Calculated properties

Formula  Space group  System  Method  Remark  Result
ordered AlP0.75As0.25  P3m1  Si_As center, 1 out of 4  PBEsol+D3(BJ)  -  substitution energy 1.95 eV
CoAl  P213  -  PET-OMat-S (machine-learned potential)  -  volume 12.1 Å³ per atom
BaMn2Ge2  I4/mmm  (101) facet, thickness t = 7.7 Å  HISS  -  density of states within about 0.2 eV of the Fermi level 0.353 states/eV per atom; spin polarisation near the Fermi level 27.02 %; largest spin moment on one atom 3.784 μB
Pt2AuZn  P4/mmm  -  HSE03+SOC  -  theoretical band gap 0.00 eV
CdCr2SnO6  R3  In_Cd center, 1 out of 4  PBEsol  doubtful: the moment doesn't fit the electron count, so bands are partly filled on this k-mesh  net spin moment of the cell 24.48 μB; largest spin moment on one atom 2.868 μB
Hf4NbN4  I4/m  neutral N_i center, 36-site supercell, all Δμ = 0 relative to the elemental phases  HSE06  doubtful: it includes the strain energy of another functional's geometry  formation energy -2.35 eV
Pd2CuIn4  R-3m  neutral Cu-on-Pd antisite, 28-atom cell, from the pure elements  r²SCAN+SOC  doubtful: it includes the strain energy of another functional's geometry  formation energy 1.04 eV
Ba7Bi3O2  I4/mmm  neutral Ba vacancy (site 2 of 3), 24-atom cell  HSE06  -  density of states within about 0.4 eV of the Fermi level 0.013 states/eV per atom